DFT results

| compound | functional | remark | result |
|---|---|---|---|
| trigonal TiTe$_2$ (0001)/cubic GaAs (110) interface | r2SCAN+rVV10 | this method failed a lab check: work of separation | work of separation per unit area 0.24 J/m2 |
| Au (001)/Nb$_2$O$_5$ (110) (B-type pentoxide type) interface | r2SCAN+rVV10 | this method failed a lab check: a work of adhesion's change between two substrates | interface separation energy 0.70 J/m2; adhesion work (no more than twice the surface energy of the metal) 0.70 J/m2; equilibrium wetting angle θ$_{eq}$ 120 ° |
| tetragonal K$_2$MgH$_4$ (001)/tetragonal InGaAs$_2$ (100) [zincblende (110)] interface | r2SCAN+rVV10 | - | work of separation per unit area 0.49 J/m2; shortest nearest-neighbour distance across the interface 1.84 Å; interface dipole potential step ΔV -3.05 eV |
| Pm-3m ScAl3(111) on P21 HfZrO4(102) [ferroelectric hafnia (210)] | r2SCAN+rVV10 | this method failed a lab check: work of separation | work of separation per unit area 1.35 J/m2 |